{"formula": "P42/nmc tetragonal HfO2, Al on 6.25% of cation sites, compensating O vacancies on 1.56% of O sites", "case": "clamped to the polar phase's (001) plane at 0% biaxial strain, in its own lowest orientation, one quasi-random Hf30Al2O63 cell", "xc": "r²SCAN+rVV10", "remark": "the tetragonal cell is distorted, and is tetragonal only on average", "effective coordination number around Al": 4.0, "mean bond distance of Al to its bonded neighbours [Å]": 1.792, "effective coordination number around Hf": 6.5, "mean bond distance of Hf to its bonded neighbours [Å]": 2.124, "effective coordination number around O": 3.1, "mean bond distance of O to its bonded neighbours [Å]": 2.097}
{"formula": "P42/nmc tetragonal HfO2, Al on 12.5% of cation sites, compensating O vacancies on 3.12% of O sites", "case": "clamped to the polar phase's (001) plane at 0% biaxial strain, in its own lowest orientation, one quasi-random Hf28Al4O62 cell", "xc": "r²SCAN+rVV10", "remark": "the tetragonal cell is distorted, and is tetragonal only on average", "effective coordination number around Al": 4.3, "mean bond distance of Al to its bonded neighbours [Å]": 1.813, "effective coordination number around Hf": 6.5, "mean bond distance of Hf to its bonded neighbours [Å]": 2.120, "effective coordination number around O": 3.1, "mean bond distance of O to its bonded neighbours [Å]": 2.070}